[v2-sregTM] PtNiCo8Pd2Cu4 in I4/mmm, no. 139: total magnetic moment per atom = 1.00 μB/atom